With HSE06, we obtain for the N interstitial (N_{i}) in wurtzite ZnO [P6_3mc] (charge +2, spin 1/2, about Cs symmetry, nucleus: Zn with 3 O at 1.89 to 1.96 Å and 1 N at 1.97 Å, 1.97 Å from the atom with the most spin) (remark: this charge is never the stable one; the isotropic part lacks core polarization) a smallest-magnitude principal value of the ⁶⁷Zn hyperfine tensor of -12.2 MHz, a middle ⁶⁷Zn A-tensor principal value (ordered by magnitude) of -14.0 MHz and a ⁶⁷Zn HFC tensor eigenvalue of greatest magnitude of -14.5 MHz.